We ran r²SCAN+rVV10 on the reaction MoOCl4 → MoOCl3* + Cl* (dissociative adsorption) on bare Ru(0001) (1.01 nm² cell) (remark: not checked against measurements; other bonds change too) and found that its ΔE_rxn from the separated reactants to the product is -5.66 eV. When the reaction IrF* → Ir* + F* on Ir(211) precovered with 7.3 CO per nm² (1.09 nm² of surface per periodic cell) is calculated with rev-vdW-DF2 (remark: this method puts whole depositions too far uphill; the layer rearranges into a higher form than its reference, and a lower one may exist; the layer rearranges into a lower form than its reference; the layer has a lower arrangement that the search missed), the ΔE of reaction with adsorbates at infinite separation is 0.63 eV. We ran HSE06 + transition-state theory with a kT/h prefactor on a Si dangling bond (backed by two Si and one O) near the interface of HfO2 on Si(001) (0.6 Å into the Si from interface 2, the lower (001) face of Si against HfO2, total charge +1, reaction: Si-H + H on an anion → bare Si + H2) (remark: one path at one site in one model; the reactants have a lower arrangement; this method missed its lab check) and found that its log10 of the ZPE-corrected forward rate constant in s⁻¹ at 125 °C is -5.6 and its log10 of the ZPE-corrected forward rate constant in s⁻¹ at 400 °C is 2.2. When a pseudomorphic Ru overlayer on bare TiN(111)-Ti is calculated with RPBE (remark: the same calculation in r2SCAN+rVV10 missed its lab check on wetting; the slab's magnetism may be an artefact), the differential formation energy per atom of monolayer 1, unstrained bulk metal reference (wetting if negative) is -0.26 eV, the ΔEf (ML 2) per atom vs. unstrained bulk metal is 0.70 eV, the ΔEf (ML 3) per atom vs. unstrained bulk metal is 0.30 eV, the formation energy of the first monolayer per unit area, from the bulk metal and the bare substrate is -0.54 J/m2 and the average energy per atom to desorb the whole first monolayer as free atoms is 6.24 eV. We ran B2GP-PLYP-D3(BJ)//ωB97X-D3(BJ) on the gas-phase dissociative ionization e⁻ + Te(NMe2)(OH) → Te(OH)⁺ + NMe2 + 2 e⁻ (remark: not checked against measurements) and found that its 0 K thermochemical threshold energy is 10.54 eV. When the gas-phase dissociative ionization e⁻ + ZrCl4(NMe3) → ZrCl4 + NMe3⁺ + 2 e⁻ is calculated with PBE0-D3(BJ)//ωB97X-D3(BJ) (remark: not checked against measurements), the 0 K thermochemical threshold energy is 8.55 eV. When a B substitutional on Mg in normal spinel MgAl₂O₄ (chemical potentials referenced to the elemental phases) is calculated with HSE06 (remark: a lower state may be missing; not checked against measurements), the defect formation energy E^f for a mid-gap Fermi level is 2.59 eV, the q minimizing the formation energy E_f(q) at EF = Eg/2 above the VBM is 1 e, the formation energy E_f of the defect with charge +1 for a Fermi level at the top of the valence band is -1.00 eV, the formation energy E_f of the defect with charge 0 for a Fermi level at the top of the valence band is 5.76 eV and the formation energy E_f of the defect with charge -1 for a Fermi level at the top of the valence band is 12.56 eV. When the step along [1-10] on the (110) surface of MoSi2 (C11b structure, unreconstructed, one layer high, from the vicinal (2 2 -1) surface with terraces 15.6 Å wide, third lowest-energy edge termination in PBEsol at midway chemical potentials, whose least coordinated atom is Mo with 5 neighbours, with 1 fewer Si atom per period than the crystal and its terraces would have) is calculated with RPBE on rescaled PBEsol geometries (remark: such dipoles came out smaller than the few measured ones), the step dipole moment per repeat unit (positive when it reduces the work function) is 0.571 D. We ran rev-vdW-DF2 on an ordered monolayer of the thiol C18H38S (R-SH → RS* + ½ H2, R = octadecyl) on bare Cu(111) surface (areal density 3.64 nm⁻², 1-molecule supercell) (remark: this kind of calculation missed its lab check; without the metal adatoms that real thiolates bind) and found that its film thickness from the topmost atom of the uncoated substrate to the topmost atom of the monolayer, ignoring hydrogen is 15.9 Å. When a Ga atom (bonded to 4 O; 3.41 Å from the defect) at interstitial H (charge -1; as a hydroxyl; nearest metals In at 2.6 Å, Ga at 2.6 Å, Ga at 3.1 Å, In at 3.3 Å and Ga at 3.4 Å) in a-InGaZnO₄ (low density, 5.53 g/cc) is calculated with r²SCAN (remark: not checked against measurements; a learned potential made the glass; metals trap two of the electrons, and in HSE06 such forms are almost never as stable as charge +1; without the cell's charged background, about 0.2 eV higher per unit of positive charge; with the core hole its sign may differ), the Ga 1s XPS binding energy shift (initial-state approximation) referenced to the mean of all Ga sites in the defect-free film is 0.55 eV and the initial-state Ga 1s core-level shift (CLS) from the same atom's binding energy in the pristine structure is 0.22 eV. When Si(OH)F₂-OSiH₃ + NH₄⁺/F⁻ (aqueous Si–O cleavage, SiO₂ cluster model) (associative route in 1 M pre-associated etchant with 3 extra explicit solvent waters) is calculated with DLPNO-CCSD(T)/CBS//B3LYP-D4 plus ωB97M-V/SMD solvation (remark: this method missed its lab check), the activation free energy at 25 °C (largest rise from the reactants or any earlier minimum) is 73.5 kJ mol⁻¹ and the log10 k (Eyring, per bond, k in s⁻¹, 25 °C, 1 M preassociated etchant) is -0.1. We ran HSE06 + Boltzmann transport with a constant mean free path on Nb₃Au₂ (space group I4/mmm, tetragonal) (crystal structure from r2SCAN) (remark: the same calculation in r2SCAN missed its lab check) and found that its weak-field ordinary Hall coefficient at 295 K with the magnetic field along the a axis is 0.651 ×10⁻¹⁰ m³/C, its low-field ordinary Hall coefficient RH at 295 K for B ∥ c is 2.01 ×10⁻¹⁰ m³/C and its direction-averaged ordinary low-field Hall coefficient RH at 295 K (negative for electrons) is 1.10 ×10⁻¹⁰ m³/C. When the isolated neutral Y–Ag diatomic system (pair energy minus the sum of the isolated-atom energies, lowest state found) is calculated with scalar-relativistic LDA (remark: not checked against measurements), the potential energy of interaction with the atoms 1.3 Å apart is 50.86 eV, the potential energy of interaction with the atoms 1.4 Å apart is 32.68 eV, the potential energy of interaction with the atoms 1.5 Å apart is 20.78 eV, the potential energy of interaction with the atoms 1.6 Å apart is 12.99 eV, the potential energy of interaction with the atoms 1.8 Å apart is 4.451 eV and the potential energy of interaction with the atoms 2 Å apart is 0.511 eV. We ran r²SCAN+rVV10 on single Bi atom on freestanding 1T-PtS₂ monolayer with one S vacancy in the top S layer (activated state for permeation through the membrane) and found that its spin moment of the whole cell (N↑ − N↓) is 1 μB. When the reaction W(N₂)(g) + e⁻ → W⁻(g) + N₂(g) is calculated with PBE0-D3(BJ)//ωB97X-D3(BJ) (remark: not checked against measurements; includes a large, rough spin-orbit shift; a ground state's spin is unsure), the 0 K thermochemical threshold energy is -0.23 eV. When the reaction Ru(dmbd)(CO)3 → Ru(dmbd)(CO)2* + CO* (Ru(dmbd)(CO)3 = tricarbonyl(2,3-dimethylbutadiene)ruthenium) at a full inhibitor layer of pyridine (bound by pyridine → C5H4N* + ½ H2; 4.5 per nm²), less one molecule per cell, on clean TiN(100) (supercell area 1.78 nm², p_gas = 10 Pa) is calculated with transition-state theory on r²SCAN+rVV10 (remark: not checked against measurements; its electronic state is in doubt; the product can fall back, so it assumes a further step that takes 1 s; with estimated vibrations), the log10 of the net rate per site in s⁻¹ at 150 °C, ignoring competing reactions is -18.4, the log10 of the net rate per site in s⁻¹ at 250 °C, ignoring competing reactions is -18.0 and the log10 of the net rate per site in s⁻¹ at 350 °C, ignoring competing reactions is -17.7. When Mg:HfO₂ in the antipolar Pbca phase, 3.12 cation% Mg, with compensating V_O on 1.56% of O sites (epitaxial constraint: polar phase (111), biaxial strain 0%, orientation of lowest energy for this phase, 1 SQS, Hf₃₁MgO₆₃) is calculated with r²SCAN+rVV10 (remark: not checked against measurements), the energy referenced to the polar Pca21 film is -15.1 meV per formula unit. When the gas-phase dissociative ionization e⁻ + Me-amd → CH3NC(CH3)N⁺ (rearranged) + CH3 + 2 e⁻ (parent molecule: the neutral radical of the N,N'-dimethylacetamidinato ligand) is calculated with PBE0-D3(BJ)//ωB97X-D3(BJ) (remark: not checked against measurements), the 0 K thermochemical threshold energy is 9.74 eV. When thiophene adsorbed on bare α-Al2O3(0001) (molecular adsorption, coverage 0.73 nm⁻²) is calculated with r²SCAN+rVV10, the closest bonding distance of adsorbate C to surface Al is 2.26 Å, the largest C-C bond length change, adsorbed minus free molecule is 0.020 Å and the largest Δd(S-C) on adsorption is -0.013 Å. When gaseous V(NEtMe)2 (name: bis(ethylmethylamido)vanadium) is calculated with binary-encounter-Bethe (BEB) theory on Hartree-Fock orbitals with an ωB97M-V threshold (remark: not checked against measurements; Hartree-Fock's electronic state may differ from DFT's), the peak value of the total electron ionisation cross-section Q_ion is 24.7 Å² and the position of the maximum in the electron ionisation cross-section is 76 eV. We ran HSE06 ΔSCF on r²SCAN geometries on an O atom (neighbours Zn at 1.94 Å (which has 4 O), Ga at 2.06 Å (5 O), Zn at 2.12 Å (5 O), In at 2.30 Å (5 O); 3.25 Å from the defect) at an O vacancy (charge 0; the missing O was bonded to 3 In and 1 Zn; nearest metals In at 1.8 Å, Zn at 1.8 Å, In at 2.5 Å, In at 3.1 Å and Zn at 3.6 Å) in amorphous In-Ga-Zn oxide (In:Ga:Zn = 4:2:3) (remark: not checked against measurements; a learned potential made the glass) and found that its O 1s core-level binding energy shift relative to the O average in the defect-free film is -0.35 eV. When N on O's site in a stack of amorphous ZrO2 between Pt(111) electrodes (1.0 Å from the electrode's outer plane at interface 1, at a site bonded to 1 Pt + 3 Zr, 9.9×10¹³ per cm²) is calculated with r²SCAN (remark: one site in one model; the defect moves or rebonds away from this site; includes a wider rearrangement of the stack; not checked against measurements), the E_f(EF,electrode) relative to molecular N₂ and molecular O₂ is 2.48 eV. When a C substitutional on O in monoclinic HfO₂ (space group P2₁/c, monoclinic) (charge +3, spin 1/2, on the O site with 3 Hf at a mean 2.08 Å, about C1 symmetry, nucleus: O with 1 C at 1.40 Å and 3 Hf at 2.19 to 2.60 Å, 1.4 Å from the atom with the most spin) is calculated with HSE06, the a_iso(¹⁷O) is -10.5 MHz, the anisotropic ¹⁷O hyperfine coupling constant b (A∥ = a + 2b) is -15.6 MHz, the quadrupolar coupling constant χ of oxygen-17 is -7.96 MHz, the quadrupolar asymmetry parameter ηQ is 0.63, the integrated spin magnetization in the atom's Voronoi volume is 0.095 electrons and the s-projected spin magnetization within the atom's PAW sphere is 0.002 electrons. When the dissociation of SiH₃OC(CH₃)(CHC(CH₃)(O))* into SiH₂OC(CH₃)(CHC(CH₃)(O))* and H* on Si-terminated RhSi(011) (MnP structure, b < a < c setting) is calculated with optB88-vdW//rev-vdW-DF2 (remark: the same calculation in rev-vdW-DF2 missed its lab check; a lower, chelated state may have been missed; the saddle is mainly another motion than the bond's breaking), the forward activation barrier from the adsorbed reactant is 0.05 eV. We ran LAK on r²SCAN geometries on a Zn atom (bonded to 4 O and 1 H; to 4 O without the defect; 1.83 Å from the defect) at interstitial H (charge -1; as H on metal; nearest metals Zn at 1.6 Å, Zn at 1.8 Å, Zn at 1.8 Å, Zn at 2.5 Å and Zn at 3.3 Å) in amorphous In-Zn oxide (In:Zn = 1:3) (remark: such values missed their lab check; a learned potential made the glass; usually not the lowest form at this charge) and found that its ⁶⁷Zn C_Q is 10.5 MHz. We ran r²SCAN ΔSCF on an Al atom (bonded to 8 Ti at 2.65 to 2.92 Å; in the electrode's outer plane) in a stack of amorphous HfO₂ layer between (001)-oriented Ti₃AlC electrodes (remark: atoms' shifts narrowly missed their lab check; one small model of the interface; the stack's own moments are left out) and found that its Al 2p core-electron binding energy (CEBE) from the Fermi level, with one-line calibration to experiment is 71.75 eV. We ran r²SCAN on hcp Sr and found that its lattice constant a is 4.306 Å and its lattice constant c is 7.115 Å. Experiment gives it a = 4.32, c = 7.06 Å (hcp, higher-temperature allotrope). When substitutional In in alpha-W is calculated with PBEsol (remark: this method missed its lab check), the relaxation volume is 3.3 Å3, the slope of the defect formation energy versus biaxial strain in the (110) plane (tensile positive) is -78 meV/% and the strain coefficient of the formation energy for uniaxial stress along [100], tension positive is -30 meV/%. We ran PBE0-D3(BJ) on the gas-phase reaction PtCp2 → PtCp + Cp (remark: not checked against measurements) and found that its bond dissociation enthalpy at 298 K is 325.2 kJ mol⁻¹ and its reaction entropy change at 298 K, 1 bar is 213 J/(mol K). When the band of the C-H stretch of CH bonded to three C (4 modes per cell) at the reacting site before the step C-H* + SiMe3(NMe2) → C-SiMe3* + HNMe2 on H-passivated diamond(111) with a single H on each top-layer C (cell covering 0.9 square nanometres) is calculated with r²SCAN+rVV10, the intensity-weighted average harmonic wavenumber is 2926 1/cm, the anharmonic wavenumber ν̃_anh (Morse approximation) is 2790 1/cm and the vibrational wavenumber in the harmonic approximation with hydrogen exchanged for deuterium is 2151 1/cm. We ran rev-vdW-DF2 on the elementary step Mo(N(CH₃)₂)_ad → Mo_ad + N(CH₃)₂_ad on silicon-terminated Mo₅Si₃(110) (remark: this method missed its lab check) and found that its forward activation barrier from the adsorbed reactant is 1.36 eV. When the transition state in the aqueous cleavage of the In-N bond of InCl2(H2O)-NH2 (a cluster model of InN) by acid hydrolysis with H3O⁺ (3 further explicit waters, etchant at 1 mol/L, hydrolysis; at this point: In-N breaks and H transfer) is calculated with ωB97M-V/SMD//B3LYP-D4, the Wiberg bond index of the In–N bond to the leaving group is 0.09, the charge of the central In in Knizia's intrinsic atomic orbital scheme is 1.35 e and the IAO charge q(N) of the leaving atom is -0.83 e.